Crystal & System & Theory & Remark & Result \\
\hline
the aqueous cleavage of the Ti-O bond of Ti(OH)3-OTi(OH)3 (a cluster model of TiO2) by acid hydrolysis with H3O⁺ & 4 further explicit waters, etchant at 1 mol/L, hydrolysis & ωB97M-V/C-PCM//B3LYP-D4 & this method missed its lab check; the metal has fewer neighbors than in many solids, so may react far more easily than its film; the metal may hold too few waters; ωB97M-V's barriers on metals are below measured ones; forms with a further bridge, which can be much lower, were left out & Gibbs energy barrier at 25 °C (largest rise from the reactants or any minimum reached first) 61.1 kJ/mol; log10 of the Eyring rate per bond in s⁻¹ (25 °C, 1 mol/L of etchant) 2.1 \\
monoclinic zirconia & Sr–Ta complex ($\mathrm{Sr_{Zr}}$–$\mathrm{Ta_{Zr}}$), charge 0, spin 1/2, about C1 symmetry, nucleus: Zr with 7 O at 2.04 to 2.24 Å, 3.13 Å from the atom with the most spin & r2SCAN on HSE06 geometries & this charge is never the stable one; the isotropic part lacks core polarization; in a test radical the isotropic part was over 25% off the all-electron value & axial ⁹¹Zr hyperfine coupling b (A∥ = a + 2b) 0.23 MHz \\
amorphous In-Ga oxide (In:Ga = 1:5) & Ga atom (bonded to 4 O; 2.74 Å from the defect) at an O vacancy (charge +2; the missing O was bonded to 2 Ga; nearest metals Ga at 2.7 Å, Ga at 2.7 Å, Ga at 2.9 Å, Ga at 2.9 Å and Ga at 3.4 Å) & LAK on r2SCAN geometries & such values missed their lab check; a learned potential made the glass; includes a lasting rearrangement of the glass; the sign means little, as η is near 1 & quadrupole coupling C_Q of ⁷¹Ga -31.7 MHz \\
vapor-phase ligand metathesis of NbI$_5$ with TiCl$_4$ giving NbClI$_4$ and TiCl$_3$I & - & PW6B95-D3(BJ)//ωB97X-D3(BJ) & not checked against measurements & transition-state enthalpy at 298 K (relative to the separated reactants, singlet path, step 1 of 2) -29.0 kJ/mol \\